Calculated properties

crystal; case; method; remark; result
Ru(0001)-(2×2) with 0.25 ML of O in hcp sites; "surface O atom (bonded to Ru, and to Si of the adsorbate; 0.8 Å above the adsorbate-free surface's top heavy atom) beside reacted SiH2(NHtBu)2 (split into C8H20N2Si (on O and Ru) and 2 × H (on Ru)), adsorbed at an areal density of 0.57/nm²"; r²SCAN+rVV10; other products may be lower; "length of the O–Ru bond 2.02 angstrom; interatomic distance of the O-Si bond (substrate to adsorbate) 1.63 angstrom"
α-cristobalite SiO2(101) with 4.9 Si-CH3 per nm²; "O atom (in O4Ru; bonded to Ru; one of 2 alike) of reacted RuO4 (turned into CH3O4Ru (with CH3 from the slab, on Si)), coverage 0.61 per nm²"; r²SCAN+rVV10; other products may be lower; "length of the O–Ru bond 1.68 angstrom; z − z(top heavy atom of the adsorbate-free surface) 0.7 angstrom"